Calculated properties

At the DFT (r2SCAN) level, O_i in Ta2GaC MAX phase shows an O binding energy (one added atom) of 2.72 eV, a V(host + one O atom) − V(host) of 5.0 Å³ and a change in total magnetic moment of the cell on adding one O atom of 0.00 μ_B.